At the PBEsol level, the band of the antisymmetric deformation of CH3 bonded to N (2 modes per cell) at the reacting site after the step O-HfCl3* + MeNH2 → O-HfCl2(NHMe)* + HCl (earlier: HfCl4 binds at O-H and loses Cl as HCl) on (101) surface of α-cristobalite SiO₂ with 4.9 Q³ silanols/nm² (1.6 nm² cell) (remark: not checked against measurements; another conformer than in r2SCAN+rVV10; the product may have lower forms; rough, from few k-points) shows an infrared intensity (per cell, summed over both in-plane directions) of 17 km/mol.

According to rev-vdW-DF2, the band of the C-O stretch of O bonded to C and Ir (mixed with the antisymmetric deformation of CH3 bonded to C; C-C stretch of CH bonded to two C; the lower in wavenumber of 2 such; one mode per cell) at the reacting site after the step Si-H* + Ir(acac)3 → Si-Ir(acac)2* + Hacac on H-saturated Si(100)-2×1 (two H per dimer, one on each Si) (1.2 nm² cell) (remark: not checked against measurements; the product may have lower forms) has an infrared intensity (per cell, field normal to the surface) of 0.0 km/mol.

At the r²SCAN+rVV10 level, the band of the rock of CH3 bonded to two Si (mixed with the umbrella of CH3 bonded to two Si; one mode per cell) at the reacting site after the step SiMe3(NMe2) → SiMe3* + NMe2* on bare (0001) surface of β-Si₃N₄ (1.5 nm² cell) (remark: not checked against measurements; the product may have lower forms) shows an infrared intensity (per cell, field normal to the surface) of 0.4 km/mol.

According to PBEsol, the band of the Si-O stretch of O bonded to Ga and Si (mixed with the Ga-O stretch of O bonded to Ga and Si; 2 modes per cell) at the reacting site after the step O-H* + O-SiMe2(NMe2)* → (O)2SiMe2* + HNMe2 (earlier: SiMe2(NMe2)2 binds at O-H and loses NMe2 as HNMe2) on a-InGaZnO₄ with 6.9 surface OH sites per nm² (1.2 nm² cell) (remark: not checked against measurements; one small patch, and a learned potential made the glass; the product may have lower forms) has an infrared intensity (per cell, field normal to the surface) of 140 km/mol.

According to r²SCAN+rVV10, the band of the antisymmetric Ru-O stretch of O bonded to three Ru and Si (one mode per cell) at the reacting site after the step SiMe3(NMe2) → SiMe3* + NMe2* on Ru(0001), with a quarter layer of O in hcp hollows (2×2) (1.0 nm² cell) (remark: not checked against measurements; the product may have lower forms) has an infrared intensity (per cell, field normal to the surface) of 0.0 km/mol.

According to r²SCAN+rVV10, the band of the in-plane vibration of H bonded to three Ir (the higher in wavenumber of 2 such; one mode per cell) at the reacting site after the step SiHMe3 → SiMe3* + H* on bare Ir(111) (1.0 nm² cell) (remark: not checked against measurements; the product may have lower forms) has an infrared intensity (per cell, field normal to the surface) of 0.0 km/mol.